Formula; Space group; System; Method; Result
vanadium nickel silicide (V3Ni4Si4); Immm; neutral vanadium monovacancy (v(V)) (6-fold site), 33-atom cell; DFT (r2SCAN); "DOS near EF (about ±0.4 eV) 0.626 states/eV per atom; spin polarization ratio near the Fermi energy 24.34 %; largest on-site spin moment 1.360 μB"
Zr4Rh4InGa3; Imm2; -; MVS; DOS near EF (about ±0.4 eV) 0.689 states/eV per atom
Au-Cu-Ga compound Au6Cu2Ga; C2/m; -; DFT (r2SCAN); DOS near EF (about ±0.4 eV) 0.279 states/eV per atom
In-Sn compound In3Sn4; I4/mmm; In-site Ga (GaIn) (next to 8 In and 4 Sn), 1 in 15; DFT (r2SCAN); DOS near EF (about ±0.4 eV) 0.471 states/eV per atom